DFT results

[transition-state theory on optB88-vdW//r²SCAN+rVV10 (no better than guessing on published processes)] bare Ru(0001) versus amorphous SiO2 with 4.1 OH per nm², initial uptake of (1,3-cyclohexadiene)(p-cymene)ruthenium with no inhibitor, precursor at 10 Pa (remark: r2SCAN+rVV10 missed its lab check on sticking probabilities; first steps on ideal surfaces, not a film's selectivity; one patch of a glass that a learned potential made; the limits are for a further step that takes 1 s or no time; the slab has a lower form; this approach missed its lab check on selectivity; uptake on Ru(0001) may be too high; uptake on SiO2 may be too low): lower bound on the uptake rate on Ru(0001) relative to that on SiO₂ at 150 °C, as log10 = 0.0, lower bound on the uptake rate on Ru(0001) relative to that on SiO₂ at 250 °C, as log10 = 0.0, lower bound on the uptake rate on Ru(0001) relative to that on SiO₂ at 350 °C, as log10 = 0.4, upper limit of log10(R_Ru(0001)/R_SiO₂) for uptake at 150 °C = 4.1, upper limit of log10(R_Ru(0001)/R_SiO₂) for uptake at 250 °C = 7.2, upper limit of log10(R_Ru(0001)/R_SiO₂) for uptake at 350 °C = 8.7